Computed values

| formula | system | theory | remark | result |
|---|---|---|---|---|
| hydroxylated α-Al2O3(1-102), with 4.1 terminal OH and 4.1 bridging OH per nm² | surface Al atom (bonded to 6 O; 1.6 Å below the adsorbate-free surface's top heavy atom) beside reacted HF (split into F (on Al) and H (on O)), coverage 0.82 per nm² | PBEsol ΔSCF on r2SCAN+rVV10 geometries | its lab check passed, but had no case like this; its calibration, in a metal, may not carry over; other products may be lower | core-level Al 2p3/2 binding energy (from the vacuum level of the adsorbate-free surface, calibrated to one measured line) 78.92 eV |
| clean AlN(10-10) | surface Al atom (bonded to 3 N, and to F of the adsorbate; 0.1 Å below the adsorbate-free surface's top heavy atom) beside intact adsorbed hexafluorobutadiene, coverage 1.08 per nm² | HSE06 ΔSCF on r2SCAN+rVV10 geometries | its lab check passed, but had no case like this; its calibration, in a metal, may not carry over; at best metastable, as a reacted form is lower | core-level Al 2p3/2 binding energy (from the vacuum level of the adsorbate-free surface, calibrated to one measured line) 78.21 eV |
| bare (110)-oriented tungsten surface | Al atom (in C4H10AlO; bonded to O and C, and to 2 W of the surface) of the adsorbed product of the step AlMe2(OiPr) → AlMe(OiPr)* + Me*, coverage 0.88 per nm² | PBEsol ΔSCF on r2SCAN+rVV10 geometries | its lab check passed, but had no case like this; its calibration, in a metal, may not carry over; the product may have lower forms | core-level Al 2p3/2 binding energy (from the Fermi level, calibrated to one measured line) 72.73 eV |
| amorphous InGaZnO₄ with 6.9 OH groups/nm² | Al atom (in AlCl; bonded to Cl, and to 3 O of the surface) of the adsorbed product of the step O-H* + O-AlCl2* → (O)2AlCl* + HCl (earlier: AlCl3 monomer binds at O-H and loses Cl as HCl), coverage 0.86 per nm² | HSE06 ΔSCF on r2SCAN+rVV10 geometries | its lab check passed, but had no case like this; one small patch, and a learned potential made the glass; the surface is metastable, as it has a lower form; its calibration, in a metal, may not carry over; the product may have lower forms | core-level Al 2p3/2 binding energy (from the vacuum level of the adsorbate-free surface, calibrated to one measured line) 78.34 eV |